- hydroxylated α-cristobalite SiO2(101) with 4.9 single silanols per nm², reaction O-H* + MoOCl4 → O-MoCl4(OH)* (addition across a double bond), 1.63 nm² surface cell: r2SCAN+rVV10 (remark: not checked against measurements; a higher saddle may lie on the way) activation barrier (from the adsorbed state) 1.09 eV, transition-state energy (relative to the separated reactants) 0.16 eV, reverse barrier 0.55 eV, overall barrier (largest rise from any state to a later one) 1.09 eV
- Si(100)-(2×1) with one Si–OH and one Si–H per dimer and all Si–OH sites along the same edge of the row, reaction OH* + aniline → NHPh* + H2O, 1.18 nm² supercell: ωB97M-V//r2SCAN+rVV10 (remark: r2SCAN+rVV10 missed its lab check on barriers) activation barrier (from the adsorbed state) 1.52 eV, transition-state energy (relative to the separated reactants) 0.74 eV